First-principles data

ZnAlAsTe (Pmn21) / HSE06 with spin-orbit coupling / HSE06 spin-splitting energy ΔE at the CBM 0.000 meV / CBM Rashba splitting coefficient calculated with HSE06 0.00 eV Å / valley splitting energy at the top of the valence band with the HSE06 hybrid functional 0.000 meV / difference between the minimum direct gap and the fundamental gap (HSE06+SOC) 0.00 eV